Within r2SCAN, L21 Zn2AuAg is found to have a density of 11.66 g/cm³, an energy above competing phases of -5 meV/atom, a cohesive energy of 2.47 eV/atom and a states at Fermi level of 0.23 per eV per atom.